When Cu on La's site in hexagonal La2O3 (space group P-3m1) (charge +2, spin 1, about C1 symmetry, nucleus: La with 7 O at 2.33 to 2.77 Å, 2.75 Å from the atom with the most spin) is calculated with HSE06 (remark: a lower, rearranged state exists; the isotropic part lacks core polarization), the eigenvalue of the ¹³⁹La hyperfine interaction tensor with the smallest absolute value is -9.49 MHz, the middle eigenvalue of the ¹³⁹La hyperfine interaction tensor (ordered by absolute value) is -11.6 MHz and the largest-magnitude principal value of the ¹³⁹La hyperfine tensor is -12.5 MHz.